Simulation summary

LaPtPdAl2 [P4/nmm], neutral Al-on-Pt antisite, 30-atom cell; GGA-PBEsol; density of states within about 0.4 eV of the Fermi energy 0.651 states/eV per atom
intermetallic Sr₅Al₆ [P6̄m2, hexagonal]; LDA; density of states within about 0.4 eV of the Fermi energy 0.611 states/eV per atom
intermetallic PdAl [P2₁3, cubic], magnesium substitutional on palladium, 12.5% Mg; PBEsol+D3(BJ); density of states within about 0.4 eV of the Fermi energy 0.204 states/eV per atom
intermetallic Co₂NiCuAl₄ [P4/mmm, tetragonal], neutral hydrogen in an interstitial position, 32-atom cell; r²SCAN; density of states within about 0.4 eV of the Fermi energy 0.330 states/eV per atom; spin polarization near the Fermi level -16.83 %; net spin magnetisation per cell 7.829 Bohr magnetons; largest local magnetic moment (spin contribution) 0.959 Bohr magnetons